Simulation summary

hexagonal TaAs [P6_3/mmc, #194], (10-10)-oriented surface, 14.4 Å slab by r²SCAN+SOC → work function Φ 4.4 eV
rhombohedral RhMgSr2O6 [R-3, #148], substitutional sodium on the strontium site (NaSr), 1 out of 6 by r2SCAN (remark: not the ground state; doubtful) → substitution energy 5.0 eV
triclinic Al2Fe3Si3 [P-1, #2], substitutional hafnium on the iron site (HfFe) (12-fold site), 1 out of 12 by r²SCAN+rVV10 → substitution energy 3.5 eV
tetragonal Pt5TiP [P4/mmm, #123], neutral titanium self-interstitial (Ti_i), 28-atom cell, μi = μi(pure element) by r2SCAN → E_form 2.3 eV
rhombohedral IrCaSr3O6 [R-3c, #167] by r²SCAN+D3(BJ)-ATM → maximum atom-resolved spin moment 0.516 μB
orthorhombic PtRh2 [Pnma, #62] by HSE12s → near-Fermi-level density of states (DOS, window half-width ≈ 0.4 eV) 1.076 states/eV per atom
FePtPdNi [R3m], (11-20) surface, 5.3 Å film by r2SCAN → net magnetic moment μ 1.2 Bohr magnetons per atom
tetragonal TaHfSi [I4/mmm, #139], (001)-oriented surface, 21.7 Å slab by r²SCAN+rVV10 (remark: doubtful: it includes the strain energy of another functional's geometry) → specific surface energy 2.3 J m-2